According to rev-vdW-DF2, CO₂ adsorbed on the clean Ta(110) surface (undissociated, 0.81 molecules/nm²) (remark: at best metastable, as a reacted form is lower in r2SCAN+rVV10) has a shortest bond from adsorbate C to surface Ta of 2.16 Å.
At the r²SCAN+rVV10//rev-vdW-DF2 level, NH3 adsorbed on Rh(111) precovered with 1.3 hfac per nm² (1.57 nm² cell, hfac: hexafluoroacetylacetonate) (remark: the same calculation in rev-vdW-DF2 missed its lab check on clean surfaces; the slab's lower magnetic state isn't used) shows an adsorption energy (negative if bound) of -1.80 eV.
According to HSE06 on r²SCAN+rVV10 geometries, a single GaSe sheet on a polar monolayer Al₂Se₃ substrate of the α-In₂Se₃ structure type (GaSe (1×1) on the four-coordinate face of the polar monolayer (1×1), the latter strained to match and polarized toward the interface) (remark: not checked against measurements) has a conduction band offset (GaSe's edge minus the polar layer's) of -0.579 eV and a conduction band edge of GaSe relative to the vacuum below the polar layer of -5.263 eV.
According to r²SCAN, an O atom (bonded to 3 In; to 3 In and 1 Ga without the defect; 2.95 Å from the defect) at an O vacancy holding one H (charge +1; as H on metal; the missing O was bonded to 4 In; nearest metals In at 2.2 Å, In at 2.4 Å, In at 2.6 Å, In at 2.7 Å and Ga at 2.9 Å) in amorphous In-Ga oxide (In:Ga = 3:1) (remark: not checked against measurements; a learned potential made the glass; without the cell's charged background, about 0.2 eV higher per unit of positive charge; with the core hole its sign may differ) has an initial-state O 1s binding-energy shift (relative to its element's mean in the defect-free film) of -0.59 eV and an initial-state O 1s binding-energy shift (relative to the same atom without the defect) of -0.14 eV.
At the HSE level, a nearest-neighbor Pt_{Si}–Te_{Si} pair in diamond cubic silicon (space group #227) (total spin moment of 0 μB in the +2 charge state and 1 μB in the +1 charge state) (remark: such energies were too low in their lab check) shows a vertical emission energy if radiative (electron capture at charge +2) of 0.75 eV, a vertical photoionization energy (electron release from charge +1) of 1.02 eV, a vertical emission energy if radiative (hole capture at charge +1) of 0.12 eV and a vertical photoionization energy (hole release from charge +2) of 0.39 eV.
According to RPBE on r²SCAN geometries, vacancy-assisted Hf migration in tetragonal iridium oxide (IrO₂) (space group #136) (substitutional on the Ir site, paired with V_Ir) (remark: the same calculation in r2SCAN missed its lab check; a structure wasn't relaxed in its final electronic state) has an activation energy of diffusion at a fixed vacancy concentration of 4.06 eV.
According to r²SCAN+rVV10, a cluster of 5 niobium atoms on an octahedrally coordinated (1T) PtSe₂ monolayer (energetically best arrangement flat on the substrate) (remark: the flat form isn't level) has a shortest Nb-Nb distance within the cluster of 2.35 Å, a shortest distance to a surface Se atom of 2.43 Å, a net Bader charge on the cluster of 2.73 e, a net Hirshfeld spin moment on the cluster of 0.7 μB and an adhesion energy against the free cluster frozen in this shape (positive if bound) of 8.57 eV.
At the GGA-PBEsol level, the band of the scissor of NH2 bonded to Si (one mode per cell) at the reacting site after the step N-H* + SiMe3Cl → N-SiMe2Cl* + CH4 on β-Si3N4(0001) with 6.0 NH2 and 6.0 NH per nm² (1.5 nm² cell) (remark: not checked against measurements; the product may have lower forms; rough, from few k-points) shows an infrared intensity (per cell, summed over both in-plane directions) of 12 km/mol.
According to HSE06 (relaxed in HSE06), F interstitial in 1:1:2 (In:Ga:Zn) amorphous In-Ga-Zn oxide (site where it relaxes to a fluoride ion in charge state -1, d(F–Zn) = 1.95, 2.47 Å, d(F–Ga) = 2.00 Å, EF = E_CBM, μ_F = ½E(F₂)) (remark: a learned potential made the glass; not checked against measurements; one site in one model) has a formation energy (charge -1) of -2.91 eV.
According to r²SCAN+rVV10 on rev-vdW-DF2 geometries, an ordered monolayer of the aminosilane C10H17NSi (O-H* + R-SiMe2(NMe2) → O-SiMe2R* + HNMe2, R = phenyl) on 4H-SiC(0001) with one OH on every top-layer Si atom (Γ = 2.04 molecules nm⁻², 1/cell) (remark: this kind of calculation missed its lab check; on the hexagonally stacked one of this polytype's two terraces; such changes were mostly too negative; the uncoated slab has two close forms, which differ in work function; the reference surface relaxed to a lower form) has a change in work function on coating (the step in the vacuum level, with no band bending) of -0.34 eV.
According to HSE, a Pt_{Ga} center in zinc-blende gallium phosphide (space group #216) (charge -2, spin 1/2, about Cs symmetry, nucleus: Ga with 4 P at 2.32 to 2.38 Å, 3.72 Å from the atom with the most spin, mean of 3 alike) (remark: the isotropic part lacks core polarization) has an isotropic ⁶⁹Ga hyperfine coupling a of 117 MHz and an axial ⁶⁹Ga hyperfine coupling b (A∥ = a + 2b) of 5.37 MHz.
According to r²SCAN+rVV10, the reaction Ge-Ge + HCl → Ge-Cl + H-Ge of one molecule with one Ge-Ge bond in amorphous GeSe (at one 2.52 Å bond picked as typical, with the attacked Ge bonded to 4 Ge, and the leaving Ge to 2 Se and 2 Ge at angles of 85°, 114° and 120° to the bond, at the transition state) (remark: a learned potential made the glass; other bonds change too) has a Bader charge of the attacked Ge of 0.26 e, a Bader charge of the leaving Ge of 0.63 e, a Bader charge of the molecule's Cl of -0.57 e and a Bader charge of the transferred H of -0.09 e.